First-principles data

[HSE] regular Si-Si bond with added H and Cl near the interface of SiO2 on Si0.75Ge0.25(001) strained to Si, 1.6 angstroms inside the Si₀.₇₅Ge₀.₂₅ from interface 1 (remark: one site in one model; not checked against measurements): binding energy (positive if bound) w.r.t. free H and Cl atoms, total charge 0 before and after = 3.67 eV, binding energy (positive if bound) relative to a free H atom and a free Cl atom (Fermi level at the VBM of Si0.75Ge0.25) = 3.67 eV, binding energy (positive if bound) relative to a free H atom and a free Cl atom (Fermi level at mid-gap of Si0.75Ge0.25) = 3.67 eV, binding energy (positive if bound) relative to a free H atom and a free Cl atom (Fermi level at the CBM of Si0.75Ge0.25) = 3.67 eV